An O atom (neighbours Ga at 1.89 Å (which has 4 O), Ga at 1.93 Å (4 O), Ga at 1.94 Å (4 O); 2.22 Å from the defect) at an O vacancy (charge +2; the missing O was bonded to 3 Ga; nearest metals Ga at 2.2 Å, Ga at 2.3 Å, Ga at 2.4 Å, Ga at 2.9 Å and Ga at 3.3 Å) in Ga-Zn-O in the amorphous phase (Ga:Zn at. ratio 5:1) (broadened by 1 eV, energy scale aligned to the experimental peak of ZnO) was studied in r2SCAN with a full core hole (remark: such values missed their lab check; a learned potential made the glass), where its onset of the O K-edge absorption (where the cross-section reaches 0.25 Mb) equals 532.93 eV, its centroid of the O K-edge absorption (over 528 to 548 eV) equals 538.36 eV, its peak energy of the O K-edge absorption (1st of 3 peaks) equals 534.3 eV, its peak energy of the O K-edge absorption (2nd of 3 peaks) equals 537.6 eV and its peak energy of the O K-edge absorption (3rd of 3 peaks) equals 544.1 eV.